First-principles data

According to HSE06+D3, C14H14Cl2HgN2O (P-1) (remark: doubtful) has an electron band mass of 3.04 m0.
According to r²SCAN, cubic potassium hexabromostannate(IV) (Fm-3m) has an electron band mass of 0.34 m0.
At the r²SCAN level, LiAlTi2O6 (Pmm2) (remark: doubtful) shows an electron band mass of 2.96 m0.
According to LAK, wurtzite cadmium(II) selenide (P6_3mc) has an electron band mass of 0.11 m0. In experiments on it, the electron mass is 0.13 m_e (wurtzite, 300 K).
According to DFT-LDA, Ta2O5 (C2/m) has an electron band mass of 0.42 m0.
According to HSE06+D3, WS2 (P-6m2) (+1.5% biaxial strain in the (0001) plane, other dimensions held) has an electron band mass of 0.38 m0.
At the rSCAN level, InAl3P3Sb (Pmm2) (+2% uniaxial strain along [001]) shows an electron band mass of 0.31 m0.
According to SG4, wolframite-type gallium orthotantalate (P2/c) (+3% biaxial strain in the (001) plane) has an electron band mass of 0.91 m0.